First-principles data

We ran transition-state theory on optB88-vdW//r2SCAN+rVV10 on the reaction Ru(chd)(CO)3 → C9H7O3Ru* + H* (by C-H scission; Ru(chd)(CO)3 = tricarbonyl(1,3-cyclohexadiene)ruthenium) at a full inhibitor layer of trimethoxy(propyl)silane (bound by Si(nPr)(OMe)3 → SiC6H15O3* + ½ H2; 1.9 per nm²) on clean (0001) surface of ruthenium (1.57 nm² periodic slab, gas held at 10 Pa) (remark: not checked against measurements; an unconfirmed saddle; no path to this product was searched; the inhibitors move aside, over an unknown barrier; with estimated vibrations) and found that its log₁₀ of the net reaction rate per surface site (s⁻¹) at 150 °C, side reactions ignored is -13.7, its log₁₀ of the net reaction rate per surface site (s⁻¹) at 250 °C, side reactions ignored is -11.9 and its log₁₀ of the net reaction rate per surface site (s⁻¹) at 350 °C, side reactions ignored is -10.6.
We ran transition-state theory on optB88-vdW//r2SCAN+rVV10 on the reaction toluidine → C7H8N* + H* (by N-H scission; toluidine = p-toluidine) on clean (110) surface of tungsten (1.13 nm² periodic slab, gas held at 10 Pa) (remark: r2SCAN+rVV10 missed its lab check on sticking probabilities; assumes that the H is carried off; with estimated vibrations) and found that its log₁₀ of the net reaction rate per surface site (s⁻¹) at 150 °C, side reactions ignored is 3.5, its log₁₀ of the net reaction rate per surface site (s⁻¹) at 250 °C, side reactions ignored is 4.3, its log₁₀ of the net reaction rate per surface site (s⁻¹) at 350 °C, side reactions ignored is 4.3 and its log₁₀ of the net reaction rate per surface site (s⁻¹) at 450 °C, side reactions ignored is 4.3.
We ran transition-state theory on rev-vdW-DF2//r2SCAN+rVV10 on the reaction Mo(CO)6 → Mo(CO)5* + CO at a full inhibitor layer of acetic acid (bound by AcOH + NH2* → C2H3O2* + NH3; 4.3 per nm²) on amorphous Si3N4 surface with 4.3 NH2 nm⁻² and 4.3 NH nm⁻² (1.16 nm² periodic slab, gas held at 10 Pa) (remark: not checked against measurements; its edge-sharing tetrahedra may be unusually reactive; one patch of a glass that a learned potential made; the slab has a lower form; with estimated vibrations) and found that its log₁₀ of the net reaction rate per surface site (s⁻¹) at 150 °C, side reactions ignored is -19.7, its log₁₀ of the net reaction rate per surface site (s⁻¹) at 250 °C, side reactions ignored is -16.0 and its log₁₀ of the net reaction rate per surface site (s⁻¹) at 350 °C, side reactions ignored is -13.5.
When the reaction O-H* + MoCl5 → O-MoCl4* + HCl at a full inhibitor layer of trimethoxy(phenyl)silane (bound by SiPh(OMe)3 + H* → SiC8H11O2* + CH4O; 2.1 per nm²), less one molecule per cell, on amorphous SiO2 with 4.1 OH per nm² (1.45 nm² cell, gas at 10 Pa) is calculated with transition-state theory on rev-vdW-DF2//r2SCAN+rVV10 (remark: not checked against measurements; one patch of a glass that a learned potential made; the reference layer relaxed to a lower form; the slab has a lower form; with estimated vibrations), the log₁₀ of the net reaction rate per surface site (s⁻¹) at 250 °C, side reactions ignored is -2.0, the log₁₀ of the net reaction rate per surface site (s⁻¹) at 400 °C, side reactions ignored is -1.7 and the log₁₀ of the net reaction rate per surface site (s⁻¹) at 550 °C, side reactions ignored is -1.5.